Relaxed structures from a DFT study of these cases:
- Sn on In's site with added F near the interface of amorphous HfO2 on amorphous In2O3
- Sn on In's site near the interface of amorphous HfO2 on amorphous In2O3

They can include metastable forms and reference structures, such as a clean host or a free molecule. Learned potentials proposed many of the starting structures, and made any amorphous part.

A periodic cell (FHf40In51O158Sn), relaxed in r2SCAN:
251
Lattice="11 0 0 0 11 0 0 0 26.2338" pbc="T T T"
O 10.884 9.496 0.019
Hf 7.717 8.145 0.214
O 5.835 9.479 0.249
Hf 5.55 5.509 0.317
O 9.518 7.149 0.262
O 10.98 4.583 0.418
O 3.866 6.478 0.532
In 9.83 0.238 0.618
O 1.069 0.843 0.56
In 1.788 5.715 0.622
O 7.731 0.871 0.732
O 2.717 3.695 0.99
O 2.795 9.695 1.108
In 5.731 0.358 1.381
In 0.764 2.915 1.404
In 4.318 8.313 1.425
O 3.785 1.29 1.588
O 6.489 7.21 1.64
O 8.672 9.349 1.662
O 9.905 1.99 1.867
In 10.726 8.356 1.914
In 7.936 2.884 2.035
O 5.571 4.633 2.092
O 1.515 7.292 2.099
In 2.129 0.167 2.444
O 6.103 2.042 2.615
In 4.186 3.093 2.69
O 1.03 4.796 2.883
O 8.253 4.743 3.021
O 0.207 10.208 3.088
O 5.638 10.176 3.206
O 1.38 1.975 3.276
In 7.496 9.183 3.329
In 6.494 5.952 3.444
O 4.264 7.512 3.397
In 10.155 5.349 3.604
O 10.002 7.462 3.722
In 2.365 6.467 3.804
In 10.292 1.42 3.888
O 8.256 1.998 4.066
O 3.501 4.534 4.172
In 6.354 0.962 4.539
O 7.152 7.587 4.506
O 2.713 10.569 4.468
O 4.362 2.022 4.627
O 10.421 3.427 4.701
In 1.564 3.633 4.657
In 4.26 9.056 4.851
O 7.919 10.437 4.924
In 0.84 9.632 5.07
O 2.267 8.064 5.298
O 6.437 5.013 5.398
In 8.328 3.59 5.495
O 1.269 5.606 5.575
In 8.965 7.534 5.634
O 10.717 0.49 5.68
O 9.259 5.506 5.691
In 4.805 3.729 5.804
In 3.219 0.894 6.094
O 5.139 10.712 6.123
O 6.704 2.404 6.184
O 1.846 2.57 6.412
O 10.385 8.899 6.459
O 4.664 7.918 6.63
In 9.008 10.562 6.652
In 2.655 6.71 6.994
In 10.767 4.995 7.076
In 6.057 6.335 7.124
O 4.211 5.204 7.219
O 7.612 7.906 7.187
O 9.649 3.13 7.399
In 0.342 1.599 7.508
O 4.222 2.337 7.456
O 1.909 10.897 7.508
In 6.015 1.344 7.805
In 5.78 9.312 7.849
O 7.439 10.775 8.078
O 1.591 5.011 8.154
O 10.155 0.096 8.376
O 10.13 6.549 8.354
In 0.354 9.204 8.542
In 2.975 3.576 8.566
O 7.312 5.176 8.584
O 1.733 7.674 8.559
O 4.753 10.884 8.946
In 8.278 7.185 9.112
O 6.002 7.645 9.125
O 1.48 2.15 9.323
In 8.694 3.503 9.31
In 2.679 0.307 9.509
O 6.652 2.425 9.511
O 9.551 8.891 9.731
In 0.776 6.086 9.764
O 10.451 4.388 9.939
In 8.695 10.844 9.994
O 4.04 4.336 10.133
In 6.036 4.526 10.159
O 1.384 9.911 10.285
O 9.313 1.837 10.614
In 5.67 0.854 10.728
O 3.733 1.445 10.948
O 6.739 10.038 10.874
In 0.366 2.936 11.068
O 7.92 7.314 11.229
O 3.587 7.422 11.19
In 5.673 7.981 11.165
O 7.821 4.291 11.281
O 1.639 4.824 11.518
O 0.477 7.225 11.492
O 5.729 5.887 11.781
In 9.691 8.29 11.826
In 2.073 8.661 11.835
In 3.644 5.403 11.98
O 9.068 10.358 12.129
In 8.283 2.626 12.412
O 6.669 1.28 12.474
F 2.479 10.718 12.54
O 1.062 1.888 12.739
In 7.662 5.858 12.785
In 3.172 1.975 12.862
O 10.16 3.75 12.885
In 0.233 5.56 12.996
O 4.386 3.627 13.126
O 5.763 8.723 13.173
In 7.058 10.33 13.152
O 0.164 9.088 13.372
O 9.49 6.83 13.457
O 3.041 8.539 13.731
Sn 10.157 10.772 13.763
O 9.275 1.554 13.98
O 7.221 3.517 14.195
O 4.006 5.967 14.219
O 1.471 4.152 14.31
Hf 0.19 2.693 14.515
O 3.708 0.95 14.59
O 6.614 6.095 14.589
O 8.817 9.469 14.633
In 2.32 10.297 14.64
Hf 5.341 4.279 14.795
O 0.79 6.517 14.827
Hf 4.616 7.947 14.755
O 0.535 0.519 15.017
O 6.879 0.343 15.14
Hf 10.47 7.967 15.209
Hf 7.926 2.199 15.63
Hf 2.431 5.519 15.573
O 9.685 3.565 15.671
O 6.375 8.493 15.812
O 1.175 8.928 15.768
O 3.571 3.833 15.946
O 3.89 9.712 16.075
Hf 4.903 0.586 16.203
O 5.895 2.582 16.265
O 9.189 6.477 16.266
O 3.391 7.171 16.402
O 9.161 0.764 16.529
O 0.954 2.393 16.536
Hf 7.159 6.807 16.501
Hf 8.008 10.018 16.53
O 5.705 5.327 16.722
O 9.954 9.225 16.89
Hf 9.391 4.681 17.29
Hf 0.098 0.799 17.407
O 1.734 5.035 17.404
Hf 2.304 8.568 17.367
O 8.034 3.178 17.496
O 6.244 10.714 17.511
O 3.638 1.133 17.638
Hf 2.572 3.11 17.654
O 7.794 8.322 17.853
Hf 6.234 3.954 18.014
O 1.439 10.406 17.961
O 0.685 7.482 18.106
O 7.658 5.568 18.27
O 4.398 3.405 18.567
O 10.611 4.436 18.788
Hf 9.948 8.595 18.846
O 8.484 10.373 18.797
O 1.487 1.693 18.949
O 10.075 1.564 19.02
O 3.167 9.046 19.21
Hf 6.565 9.661 19.161
Hf 2.91 0.152 19.396
Hf 1.214 5.829 19.363
O 5.808 7.831 19.396
O 3.151 6.254 19.597
O 2.131 3.891 19.656
O 9.075 7.158 19.909
O 4.954 10.711 19.935
Hf 0.239 2.933 20.142
O 6.12 4.462 20.092
Hf 7.141 6.391 20.214
O 10.477 9.902 20.278
Hf 8.946 0.584 20.421
Hf 4.082 3.666 20.535
Hf 4.017 7.665 20.53
O 7.201 1.787 20.59
O 0.501 7.439 20.629
O 3.652 1.698 20.801
O 7.2 10.234 21.06
O 0.284 4.916 21.184
O 1.914 10.749 21.224
O 9.585 2.472 21.332
O 8.42 5.126 21.301
O 5.479 6.64 21.526
Hf 5.625 0.77 21.55
Hf 0.847 9.094 21.747
Hf 7.441 3.477 21.831
Hf 9.901 6.521 21.84
O 1.088 2.469 22.003
O 3.196 4.721 21.993
O 7.801 7.592 21.982
O 2.778 8.055 22.066
O 5.369 2.841 22.156
O 9.324 0.119 22.377
O 10.013 8.515 22.646
O 4.253 10.912 22.732
Hf 2.477 1.062 22.829
Hf 8.054 9.551 22.888
Hf 1.319 4.446 23.029
O 6.464 4.768 23.209
O 0.645 6.456 23.211
Hf 10.235 1.78 23.282
Hf 6.506 6.79 23.381
O 6.782 0.311 23.506
O 8.214 2.757 23.501
Hf 4.442 4.398 23.623
O 6.17 8.822 23.641
O 0.817 0.589 23.827
O 2.995 2.82 23.821
O 1.155 9.028 23.835
O 9.195 6.279 23.891
O 10.748 3.655 24.007
O 4.58 6.429 24
Hf 2.63 7.301 24.031
O 2.503 5.224 24.507
Hf 5.036 10.296 24.538
Hf 10.474 7.865 24.693
O 8.591 9.018 24.804
O 3.148 0.432 24.866
O 3.527 8.912 24.918
O 9.364 1.112 25.012
Hf 7.439 1.769 25.101
In 9.402 4.757 25.331
O 6.9 6.553 25.425
O 4.981 3.886 25.518
O 5.491 1.132 25.571
O 1.272 7.353 25.617
Hf 1.787 10.099 25.557
In 3.547 2.247 25.878
O 7.852 3.587 26.175

A periodic cell (FHf40In51O158Sn), relaxed in r2SCAN:
251
Lattice="11 0 0 0 11 0 0 0 26.2338" pbc="T T T"
O 10.884 9.498 0.018
Hf 7.72 8.147 0.21
Hf 5.583 5.491 0.329
O 9.521 7.146 0.252
O 5.837 9.473 0.251
O 10.989 4.589 0.428
O 3.895 6.462 0.528
In 9.834 0.243 0.611
O 1.074 0.84 0.564
In 1.808 5.714 0.586
O 7.734 0.879 0.731
O 2.725 3.694 0.993
O 2.799 9.685 1.106
In 5.737 0.351 1.385
In 0.774 2.919 1.415
In 4.322 8.302 1.413
O 3.79 1.284 1.59
O 6.521 7.191 1.643
O 8.68 9.35 1.654
O 9.916 1.99 1.867
In 10.734 8.347 1.909
In 7.942 2.872 2.039
O 5.581 4.619 2.107
O 1.52 7.271 2.086
In 2.136 0.158 2.443
O 6.11 2.031 2.623
In 4.192 3.08 2.697
O 1.041 4.78 2.9
O 8.255 4.718 3.054
O 0.218 10.196 3.095
O 5.656 10.16 3.203
O 1.393 1.964 3.284
In 7.513 9.162 3.324
O 4.276 7.492 3.383
In 6.497 5.943 3.456
In 10.165 5.335 3.607
O 9.989 7.446 3.707
In 2.373 6.447 3.792
In 10.306 1.399 3.885
O 8.27 1.969 4.062
O 3.512 4.517 4.186
In 6.373 0.937 4.538
O 7.15 7.58 4.514
O 2.735 10.553 4.459
O 4.378 2.004 4.627
O 10.43 3.407 4.703
In 1.571 3.619 4.671
In 4.277 9.033 4.841
O 7.941 10.412 4.921
In 0.864 9.626 5.078
O 2.279 8.045 5.284
O 6.441 5.003 5.41
In 8.343 3.572 5.483
O 1.277 5.592 5.584
In 8.969 7.517 5.632
O 10.739 0.48 5.684
O 9.272 5.489 5.698
In 4.826 3.708 5.807
In 3.244 0.879 6.083
O 5.161 10.68 6.114
O 6.725 2.385 6.181
O 1.867 2.57 6.436
O 10.396 8.877 6.449
O 4.668 7.886 6.621
In 9.032 10.551 6.646
In 2.662 6.692 6.982
In 10.774 4.971 7.09
In 6.059 6.309 7.14
O 7.619 7.872 7.191
O 4.214 5.168 7.252
O 4.252 2.311 7.447
O 9.666 3.096 7.404
In 0.371 1.568 7.522
O 1.937 10.884 7.474
In 6.047 1.322 7.807
In 5.806 9.287 7.831
O 7.465 10.747 8.067
O 1.598 4.998 8.165
O 10.188 0.053 8.378
O 10.14 6.538 8.352
In 2.99 3.569 8.524
In 0.33 9.135 8.542
O 7.297 5.128 8.591
O 1.747 7.645 8.551
O 4.783 10.879 8.931
In 8.277 7.144 9.113
O 5.991 7.622 9.114
O 1.55 2.112 9.347
In 8.703 3.468 9.313
In 2.711 0.258 9.474
O 6.65 2.356 9.539
O 9.547 8.84 9.741
In 0.782 6.074 9.774
O 10.468 4.364 9.911
In 8.726 10.804 9.996
O 4.033 4.099 10.221
In 6.022 4.447 10.163
O 1.425 9.862 10.229
O 9.356 1.804 10.595
In 5.684 0.762 10.751
O 6.796 9.982 10.869
In 0.397 2.942 11.061
O 3.703 0.931 11.229
O 7.901 7.234 11.218
O 3.592 7.416 11.198
In 5.699 7.952 11.165
O 7.816 4.221 11.263
O 1.64 4.847 11.52
O 0.472 7.227 11.494
O 5.723 5.844 11.747
In 2.052 8.663 11.808
In 9.636 8.205 11.854
In 3.643 5.41 11.973
O 9.132 10.325 12.108
In 8.321 2.568 12.397
O 6.708 1.232 12.474
F 1.38 10.641 12.731
O 1.173 2.052 12.766
In 7.642 5.754 12.796
In 3.233 2.067 12.871
O 10.163 3.72 12.863
In 0.22 5.55 13.022
O 4.434 3.679 13.13
O 5.824 8.685 13.168
In 7.125 10.298 13.185
O 9.432 6.691 13.457
O 10.949 8.845 13.486
O 3.116 8.796 13.616
Sn 10.256 10.712 13.715
O 9.315 1.505 13.967
O 7.23 3.547 14.16
O 3.969 6.038 14.189
O 1.444 4.197 14.343
O 3.708 0.942 14.542
Hf 0.186 2.7 14.515
O 6.591 6.093 14.606
O 8.75 9.528 14.645
Hf 4.595 8.017 14.727
In 2.29 10.377 14.689
Hf 5.356 4.32 14.82
O 0.768 6.518 14.878
O 0.486 0.537 15.084
O 6.856 0.387 15.152
Hf 10.447 7.95 15.262
Hf 7.926 2.222 15.606
Hf 2.43 5.545 15.577
O 9.671 3.585 15.654
O 6.306 8.507 15.819
O 1.178 8.942 15.755
O 3.563 3.853 15.935
O 3.876 9.755 16.078
Hf 4.904 0.611 16.193
O 5.89 2.628 16.24
O 9.141 6.486 16.282
O 3.385 7.221 16.372
O 0.944 2.425 16.544
Hf 7.114 6.836 16.511
Hf 8.004 10.072 16.529
O 9.126 0.815 16.564
O 5.669 5.354 16.75
O 9.96 9.296 16.898
Hf 9.373 4.696 17.282
Hf 0.082 0.817 17.399
O 1.752 5.068 17.416
Hf 2.286 8.586 17.364
O 8.016 3.203 17.48
O 6.223 10.743 17.514
O 3.631 1.164 17.624
Hf 2.564 3.133 17.654
O 7.791 8.359 17.828
O 1.441 10.433 17.949
Hf 6.226 3.974 18.024
O 0.659 7.503 18.091
O 7.638 5.588 18.279
O 4.39 3.421 18.571
O 10.604 4.458 18.777
Hf 9.93 8.625 18.844
O 8.467 10.396 18.811
O 1.48 1.714 18.948
O 10.066 1.585 19.027
O 3.157 9.071 19.203
Hf 6.554 9.682 19.157
Hf 2.902 0.176 19.386
Hf 1.203 5.849 19.359
O 5.806 7.846 19.377
O 3.138 6.283 19.592
O 2.122 3.912 19.66
O 9.054 7.191 19.908
O 4.944 10.728 19.934
Hf 0.229 2.954 20.139
O 6.108 4.475 20.102
Hf 7.131 6.408 20.217
O 10.472 9.925 20.274
Hf 8.937 0.607 20.425
Hf 4.072 3.68 20.538
Hf 4.01 7.693 20.516
O 7.192 1.805 20.592
O 0.488 7.458 20.619
O 3.647 1.714 20.801
O 7.185 10.248 21.066
O 0.273 4.934 21.182
O 1.909 10.769 21.218
O 9.575 2.495 21.337
O 8.415 5.142 21.296
O 5.47 6.67 21.515
Hf 5.617 0.785 21.55
Hf 0.841 9.113 21.739
Hf 7.434 3.495 21.833
Hf 9.893 6.539 21.835
O 1.081 2.488 22.001
O 3.189 4.737 21.996
O 7.796 7.604 21.991
O 2.771 8.08 22.051
O 5.361 2.854 22.163
O 9.316 0.138 22.379
O 10.009 8.532 22.642
O 4.248 10.926 22.734
Hf 2.468 1.076 22.827
Hf 8.049 9.566 22.888
Hf 1.312 4.461 23.026
O 6.453 4.79 23.2
O 0.653 6.477 23.2
Hf 10.229 1.801 23.282
Hf 6.483 6.81 23.376
O 6.778 0.329 23.513
O 8.204 2.779 23.507
Hf 4.435 4.407 23.625
O 6.166 8.84 23.642
O 0.809 0.608 23.824
O 2.991 2.83 23.823
O 1.153 9.047 23.826
O 9.213 6.288 23.89
O 10.746 3.672 24.012
O 4.56 6.445 23.976
Hf 2.624 7.317 24.011
O 2.493 5.236 24.516
Hf 5.032 10.31 24.537
Hf 10.475 7.878 24.684
O 8.593 9.03 24.803
O 3.142 0.438 24.867
O 3.527 8.919 24.91
O 9.36 1.132 25.014
Hf 7.434 1.784 25.102
In 9.406 4.776 25.345
O 6.895 6.563 25.414
O 4.987 3.889 25.514
O 5.489 1.135 25.58
O 1.279 7.374 25.609
Hf 1.789 10.097 25.559
In 3.548 2.249 25.879
O 7.843 3.612 26.187

A periodic cell (FHf40In51O158Sn), relaxed in r2SCAN:
251
Lattice="11 0 0 0 11 0 0 0 26.2338" pbc="T T T"
O 10.888 9.504 0.017
Hf 7.719 8.157 0.21
Hf 5.571 5.498 0.321
O 9.525 7.157 0.261
O 5.845 9.484 0.253
O 10.989 4.593 0.424
O 3.888 6.473 0.531
In 9.839 0.246 0.619
O 1.077 0.845 0.568
In 1.805 5.718 0.587
O 7.737 0.883 0.74
O 2.725 3.698 0.993
O 2.804 9.687 1.114
In 5.736 0.358 1.387
In 0.773 2.925 1.416
In 4.333 8.309 1.423
O 3.789 1.289 1.591
O 6.507 7.213 1.653
O 8.676 9.349 1.664
O 9.915 1.996 1.875
In 10.725 8.341 1.903
In 7.939 2.874 2.038
O 5.578 4.624 2.099
O 1.512 7.27 2.09
In 2.135 0.162 2.445
O 6.107 2.034 2.633
In 4.191 3.083 2.697
O 1.034 4.777 2.902
O 8.257 4.724 3.043
O 0.208 10.2 3.079
O 5.635 10.162 3.208
O 1.389 1.966 3.288
In 7.49 9.158 3.324
O 4.267 7.493 3.394
In 6.498 5.94 3.451
In 10.161 5.338 3.615
O 10.012 7.454 3.729
In 2.367 6.444 3.792
In 10.301 1.411 3.89
O 8.262 1.976 4.073
O 3.508 4.512 4.185
In 6.359 0.939 4.55
O 7.156 7.57 4.516
O 2.708 10.553 4.475
O 4.364 1.994 4.636
O 10.428 3.411 4.717
In 1.568 3.618 4.673
In 4.256 9.035 4.849
O 7.916 10.414 4.92
In 0.831 9.602 5.048
O 2.263 8.044 5.287
O 6.435 4.993 5.405
In 8.327 3.571 5.491
O 1.272 5.589 5.584
In 8.969 7.517 5.644
O 10.733 0.478 5.683
O 9.255 5.486 5.697
In 4.819 3.698 5.811
In 3.222 0.87 6.099
O 5.129 10.673 6.137
O 6.711 2.376 6.205
O 1.855 2.571 6.447
O 10.386 8.89 6.453
O 4.652 7.885 6.629
In 9.017 10.556 6.638
In 2.651 6.698 6.986
In 10.761 4.97 7.082
In 6.05 6.311 7.129
O 4.202 5.168 7.235
O 7.604 7.876 7.191
O 9.65 3.096 7.401
In 0.35 1.573 7.522
O 4.231 2.301 7.459
O 1.919 10.891 7.53
In 6.019 1.32 7.842
In 5.781 9.293 7.843
O 7.445 10.749 8.056
O 1.583 5.015 8.165
O 10.141 6.576 8.307
O 10.164 0.066 8.377
In 2.961 3.567 8.511
O 7.292 5.137 8.58
O 1.754 7.674 8.564
In 0.345 9.178 8.551
O 4.771 10.872 8.991
In 8.287 7.158 9.105
O 5.986 7.628 9.117
In 8.669 3.471 9.296
O 1.505 2.132 9.357
In 2.688 0.272 9.52
O 6.641 2.355 9.564
O 9.558 8.855 9.743
In 0.755 6.108 9.751
O 10.41 4.427 9.877
In 8.694 10.819 9.976
O 4.034 4.153 10.16
In 6.025 4.459 10.158
O 1.393 9.874 10.311
O 9.354 1.828 10.587
In 5.672 0.77 10.826
O 6.838 10.009 10.874
In 0.326 2.992 11.019
O 3.682 1.102 11.191
O 7.917 7.255 11.207
O 3.618 7.372 11.213
In 5.73 7.95 11.161
O 7.815 4.233 11.263
O 1.609 4.79 11.491
O 0.481 7.221 11.503
O 5.719 5.828 11.76
In 2.102 8.6 11.848
In 3.63 5.327 11.935
In 9.658 8.265 11.857
O 9.216 10.404 12.089
In 8.316 2.588 12.409
O 6.757 1.205 12.513
O 0.869 1.797 12.7
F 1.886 10.652 12.708
In 7.651 5.78 12.789
In 3.079 1.986 12.945
O 10.151 3.758 12.857
In 0.201 5.559 12.995
O 4.38 3.553 13.102
O 5.875 8.713 13.137
Sn 10.715 0.056 13.256
In 7.259 10.286 13.251
O 9.441 6.771 13.426
O 0.034 9.062 13.419
O 3.16 8.656 13.695
O 9.35 1.507 13.956
O 3.912 5.877 14.12
O 7.221 3.606 14.16
O 1.482 4.078 14.251
O 6.472 6.203 14.519
O 3.738 0.889 14.559
Hf 0.116 2.722 14.607
Hf 4.722 7.762 14.58
O 8.626 9.254 14.734
Hf 5.29 4.268 14.786
O 0.725 6.511 14.803
In 2.373 10.26 14.787
O 0.597 0.552 15.014
O 6.902 0.396 15.16
Hf 10.408 8.078 15.195
Hf 7.913 2.242 15.596
O 9.647 3.653 15.642
Hf 2.364 5.545 15.551
O 1.18 8.876 15.783
O 3.534 3.848 15.929
O 6.073 8.438 15.913
Hf 4.894 0.602 16.249
O 5.882 2.628 16.23
O 9.17 6.532 16.256
O 3.373 7.189 16.274
O 3.757 9.868 16.361
Hf 7.127 6.885 16.476
Hf 8.074 10.126 16.511
O 9.153 0.882 16.557
O 0.883 2.429 16.58
O 5.712 5.352 16.668
O 10.034 9.425 16.921
Hf 9.366 4.754 17.291
Hf 0.076 0.769 17.42
O 1.705 5.072 17.389
Hf 2.358 8.57 17.374
O 8.016 3.238 17.462
O 6.272 10.77 17.505
O 3.649 1.251 17.665
Hf 2.548 3.135 17.662
O 7.822 8.398 17.761
Hf 6.223 4.009 17.994
O 1.452 10.405 17.985
O 0.662 7.507 18.126
O 7.627 5.634 18.25
O 4.372 3.527 18.549
O 10.582 4.473 18.792
Hf 9.973 8.639 18.84
O 8.486 10.402 18.827
O 10.072 1.571 19.037
O 1.476 1.703 18.955
Hf 6.576 9.686 19.135
O 3.163 9.053 19.248
Hf 2.906 0.17 19.38
Hf 1.193 5.86 19.361
O 5.83 7.85 19.381
O 3.139 6.284 19.575
O 2.112 3.916 19.651
O 9.057 7.215 19.895
O 4.962 10.744 19.901
Hf 0.227 2.955 20.136
O 6.134 4.476 20.085
Hf 7.143 6.414 20.218
O 10.491 9.924 20.287
Hf 8.939 0.608 20.437
Hf 4.079 3.697 20.525
Hf 4.022 7.676 20.525
O 7.202 1.808 20.597
O 0.495 7.455 20.646
O 3.663 1.728 20.78
O 7.182 10.249 21.064
O 0.277 4.939 21.189
O 1.929 10.773 21.222
O 9.578 2.502 21.341
O 8.428 5.149 21.294
Hf 5.614 0.793 21.525
O 5.488 6.655 21.522
Hf 0.856 9.117 21.746
Hf 7.446 3.499 21.829
Hf 9.897 6.551 21.84
O 1.086 2.49 21.999
O 3.195 4.745 21.989
O 7.807 7.608 21.992
O 5.368 2.868 22.15
O 2.786 8.066 22.062
O 9.32 0.14 22.388
O 10.018 8.541 22.651
O 4.261 10.938 22.729
Hf 2.473 1.081 22.826
Hf 8.049 9.571 22.889
Hf 1.315 4.466 23.024
O 6.469 4.785 23.211
O 0.644 6.476 23.219
Hf 10.235 1.804 23.285
Hf 6.508 6.805 23.384
O 6.79 0.324 23.525
O 8.21 2.777 23.507
Hf 4.446 4.408 23.617
O 6.17 8.835 23.646
O 0.816 0.61 23.823
O 2.999 2.834 23.819
O 1.166 9.048 23.831
O 9.199 6.296 23.894
O 10.752 3.675 24.012
O 4.58 6.441 23.988
Hf 2.639 7.318 24.022
O 2.502 5.24 24.512
Hf 5.042 10.316 24.533
Hf 10.481 7.882 24.687
O 8.594 9.032 24.806
O 3.147 0.44 24.866
O 3.539 8.923 24.917
O 9.37 1.137 25.022
Hf 7.442 1.78 25.101
In 9.405 4.774 25.34
O 6.903 6.563 25.429
O 4.985 3.893 25.512
O 5.493 1.142 25.583
O 1.287 7.383 25.615
Hf 1.798 10.097 25.564
In 3.55 2.253 25.877
O 7.847 3.608 26.186

A periodic cell (FHf40In51O158Sn, charge +1, net moment 1 μB), relaxed in r2SCAN:
251
Lattice="11 0 0 0 11 0 0 0 26.2338" pbc="T T T"
O 10.889 9.491 0.016
Hf 7.722 8.143 0.219
O 5.845 9.468 0.247
Hf 5.589 5.486 0.335
O 9.526 7.142 0.259
O 10.994 4.582 0.43
O 3.9 6.46 0.515
In 9.836 0.234 0.626
O 1.074 0.83 0.57
In 1.813 5.705 0.587
O 7.733 0.877 0.74
O 2.725 3.69 0.995
O 2.802 9.676 1.114
In 5.73 0.346 1.382
In 0.772 2.912 1.422
In 4.328 8.294 1.415
O 3.783 1.275 1.586
O 6.519 7.181 1.641
O 8.681 9.348 1.657
O 9.918 1.985 1.876
In 10.735 8.333 1.908
In 7.939 2.856 2.046
O 5.566 4.614 2.111
O 1.521 7.255 2.086
In 2.133 0.147 2.452
O 6.097 2.025 2.624
In 4.181 3.07 2.7
O 1.024 4.76 2.908
O 8.226 4.685 3.114
O 0.21 10.18 3.09
O 5.64 10.145 3.191
O 1.384 1.95 3.291
In 7.508 9.166 3.325
O 4.276 7.467 3.383
In 6.453 5.949 3.465
In 10.153 5.327 3.61
O 9.991 7.439 3.712
In 2.362 6.427 3.793
In 10.301 1.389 3.899
O 8.263 1.936 4.055
O 3.494 4.51 4.189
In 6.347 0.925 4.523
O 7.136 7.581 4.507
O 2.708 10.529 4.472
O 4.339 1.991 4.624
O 10.417 3.399 4.727
In 1.562 3.596 4.677
In 4.254 9.015 4.833
O 7.909 10.396 4.941
In 0.83 9.589 5.073
O 2.257 8.021 5.283
In 8.302 3.583 5.431
O 6.397 5.012 5.415
O 1.265 5.57 5.587
In 8.944 7.508 5.626
O 10.726 0.449 5.691
O 9.247 5.483 5.693
In 4.791 3.702 5.807
In 3.206 0.856 6.091
O 6.694 2.397 6.14
O 5.139 10.675 6.098
O 1.826 2.532 6.446
O 10.375 8.846 6.471
O 4.639 7.87 6.611
In 9.02 10.531 6.652
In 10.758 4.917 7.046
In 2.628 6.675 6.993
In 6.028 6.294 7.148
O 7.599 7.857 7.194
O 4.188 5.153 7.284
O 4.216 2.3 7.429
O 9.653 3.069 7.419
In 0.336 1.556 7.547
O 1.889 10.84 7.508
In 6.023 1.315 7.744
In 5.78 9.271 7.804
O 7.427 10.734 8.06
O 1.573 4.948 8.158
O 10.159 0.039 8.398
O 10.076 6.384 8.406
In 2.984 3.545 8.551
O 7.284 5.109 8.599
O 1.678 7.605 8.564
In 0.336 9.159 8.563
O 4.722 10.87 8.861
In 8.248 7.115 9.102
O 5.945 7.605 9.094
In 8.721 3.449 9.334
O 1.564 2.064 9.404
In 2.68 0.203 9.486
O 6.546 2.377 9.486
O 9.531 8.828 9.734
In 0.725 5.981 9.766
O 10.517 4.196 10.016
In 8.646 10.753 9.984
In 6.007 4.435 10.148
O 4.023 4.008 10.279
O 1.397 9.845 10.325
In 5.645 0.763 10.622
O 9.07 1.727 10.583
O 6.655 9.962 10.838
In 5.64 7.963 11.135
In 0.545 2.837 11.187
O 7.88 7.259 11.197
O 3.548 7.402 11.248
O 3.68 0.781 11.265
O 7.807 4.229 11.292
O 1.651 4.835 11.53
O 0.407 7.161 11.46
O 5.707 5.871 11.695
In 9.624 8.214 11.834
In 1.974 8.581 11.844
In 3.642 5.401 11.974
F 0.153 0.711 12.08
O 8.84 10.217 12.173
In 8.221 2.531 12.394
O 6.432 1.297 12.477
In 7.624 5.813 12.739
O 10.247 3.573 12.839
In 3.729 2.003 12.875
In 0.169 5.514 12.962
O 1.667 2.361 13.065
O 4.56 3.795 13.146
In 6.916 10.346 13.146
O 5.789 8.631 13.177
O 0.138 9.036 13.318
O 9.465 6.741 13.445
O 3.093 9.033 13.558
Sn 10.136 10.755 13.591
O 9.237 1.522 13.999
O 7.235 3.472 14.179
O 4.018 6.116 14.209
O 1.37 4.239 14.345
O 3.852 0.882 14.574
Hf 0.153 2.628 14.551
O 6.752 6.004 14.622
O 0.849 6.551 14.75
Hf 4.522 8.111 14.74
O 8.913 9.421 14.721
In 2.284 10.465 14.775
O 0.486 0.516 14.906
Hf 5.433 4.352 14.863
O 6.921 0.347 15.136
Hf 10.503 8.007 15.234
Hf 7.943 2.229 15.637
Hf 2.475 5.575 15.579
O 9.712 3.606 15.664
O 1.221 8.921 15.745
O 6.234 8.457 15.807
O 3.57 3.869 15.9
O 3.855 9.766 16.127
Hf 4.961 0.616 16.263
O 5.911 2.619 16.278
O 9.249 6.553 16.291
O 3.378 7.229 16.388
O 0.97 2.335 16.525
Hf 7.158 6.855 16.485
Hf 8.108 10.09 16.541
O 9.181 0.844 16.571
O 5.693 5.387 16.759
O 10.084 9.406 16.976
Hf 9.409 4.74 17.286
O 1.74 5.056 17.384
Hf 2.313 8.59 17.412
Hf 0.084 0.779 17.478
O 8.047 3.24 17.486
O 6.301 10.74 17.506
O 3.664 1.189 17.644
Hf 2.573 3.131 17.649
O 7.85 8.386 17.768
O 1.522 10.447 17.934
Hf 6.256 4.005 18.041
O 0.692 7.5 18.095
O 7.673 5.623 18.263
O 4.398 3.468 18.549
O 10.621 4.462 18.78
O 8.505 10.399 18.833
Hf 9.989 8.629 18.879
O 1.492 1.713 18.958
O 10.081 1.59 19.053
O 3.197 9.081 19.225
Hf 6.597 9.682 19.161
Hf 2.941 0.184 19.413
Hf 1.222 5.849 19.364
O 5.848 7.851 19.373
O 2.141 3.917 19.644
O 3.152 6.304 19.566
O 9.05 7.22 19.918
O 4.992 10.748 19.916
O 6.135 4.479 20.097
Hf 0.248 2.961 20.159
Hf 7.153 6.413 20.233
O 10.525 9.949 20.28
Hf 8.949 0.614 20.456
Hf 4.094 3.682 20.531
Hf 4.038 7.686 20.525
O 7.216 1.812 20.601
O 0.486 7.472 20.602
O 3.672 1.72 20.792
O 7.211 10.249 21.071
O 0.298 4.94 21.176
O 1.94 10.768 21.225
O 8.445 5.14 21.29
O 9.594 2.499 21.356
O 5.489 6.667 21.512
Hf 5.643 0.79 21.562
Hf 7.461 3.499 21.846
Hf 9.906 6.546 21.846
Hf 0.869 9.113 21.754
O 1.106 2.491 22.002
O 3.209 4.736 21.983
O 7.811 7.596 22.006
O 2.785 8.073 22.046
O 5.382 2.858 22.159
O 9.332 0.137 22.396
O 10.025 8.537 22.643
O 4.263 10.93 22.73
Hf 2.483 1.078 22.839
Hf 8.062 9.566 22.902
Hf 1.33 4.463 23.028
O 6.471 4.795 23.195
O 0.673 6.483 23.186
Hf 10.242 1.803 23.305
Hf 6.494 6.814 23.391
O 6.791 0.334 23.511
O 8.22 2.786 23.523
Hf 4.452 4.407 23.622
O 6.172 8.844 23.635
O 0.821 0.61 23.828
O 3.008 2.833 23.821
O 1.169 9.048 23.833
O 9.235 6.287 23.894
O 10.764 3.678 24.012
O 4.571 6.445 23.966
Hf 2.636 7.316 24.02
O 2.51 5.235 24.511
Hf 5.039 10.308 24.54
Hf 10.485 7.88 24.693
O 8.596 9.022 24.809
O 3.15 0.439 24.867
O 3.538 8.92 24.915
O 9.368 1.133 25.028
Hf 7.441 1.787 25.115
In 9.413 4.775 25.352
O 6.906 6.556 25.417
O 5 3.886 25.509
O 5.496 1.134 25.579
O 1.284 7.362 25.608
Hf 1.797 10.1 25.572
In 3.557 2.251 25.881
O 7.847 3.613 26.2
